First-principles data

bare Cu(111), HfCl4 adsorbed on a full inhibitor layer of 1,3-dimethylimidazol-2-ylidene (bound by IMe → C5H7N2* + ½ H2; 3.4 per nm²), less one molecule per cell,, 1.48 nm² cell
functional: r²SCAN+rVV10
d_min(Hf_molecule–Cu_surface): 2.80 Å
precursor Hf height relative to the top of the undisturbed layer (highest heavy atom): -1.9 Å
Q_Bader(adsorbate): -0.41 e

gas-phase RuO4 fragmenting into RuO3 and atomic oxygen
functional: B2GP-PLYP-D3(BJ)//ωB97X-D3(BJ)
remark: not checked against measurements
bond strength (BDE, 0 K): 4.44 eV

the reaction Ta(NH2)I* → Ta(HI)(NH)* on N-terminated ε-TaN(10-11)
functional: rev-vdW-DF2
d(N–H) at the transition state for the bond being cleaved: 2.40 Å
dTS(I-H), forming bond: 1.65 Å
imaginary frequency of the transition state (magnitude, rigid slab): 385 cm-1
net charge on the adsorbate at the saddle point (Bader partitioning): 0.47 e
ZPE difference between transition state and initial state: -0.21 eV

cleavage of the Ti–O bond of the titanium silicate cluster model Ti(OH)3-OSi(OH)3 by OH⁻ in water, 3 additional explicit water molecules, 1 M etchant, hydrolysis
functional: r²SCAN-D4/SMD//B3LYP-D4
remark: this method missed its lab check; includes the metal's uptake of water; the metal may hold too few waters; forms with a further bridge, which can be much lower, were left out
Gibbs free energy of the reactant complex relative to the separated reactants at 25 °C: -60.0 kJ mol⁻¹
G(product complex) − G(separated reactants) at 25 °C: -36.8 kJ mol⁻¹

WOI2* dissociation to WI2* + O* at the (110) surface of tungsten
functional: harmonic transition-state theory on optB88-vdW//rev-vdW-DF2
remark: the same calculation in rev-vdW-DF2 missed its lab check on barriers; further bonds break past the saddle
log10 of the forward rate constant in s⁻¹ at 200 °C: 4.3
log10 of the forward rate constant in s⁻¹ at 300 °C: 5.6
log10 of the forward rate constant in s⁻¹ at 400 °C: 6.6

gas-phase H⁺ formation via e⁻ + BH → B + H⁺ + 2e⁻
functional: B2GP-PLYP-D3(BJ)//ωB97X-D3(BJ)
remark: not checked against measurements
0 K thermochemical limit for the reaction: 16.98 eV

baddeleyite-type HfO2, defect pair of an interstitial fluorine atom and an interstitial hydrogen atom, N↑ − N↓ equivalent to 1 μB at q = -1 and 0 μB at q = -2, higher-lying local minimum at q = -2
functional: DFT-r2SCAN
remark: one charge is never the lowest (negative U); the pair isn't bound at some charges; one charge would lose its carrier to a band; this method missed its lab check
trap level Et − Ev (−1/−2): 4.90 eV
trap depth Ec − Et (−1/−2): -0.31 eV

zinc blende CdS (F-43m), interstitial tantalum atom
functional: r²SCAN with HSE06 band edges
remark: a lower state may be missing; spin-orbit coupling matters here, and is left out; less sure for a partly filled d or f shell; an unsure finite-size correction
trap level Et − Ev (+5/+4): 0.44 eV
trap depth Ec − Et (+5/+4): 1.67 eV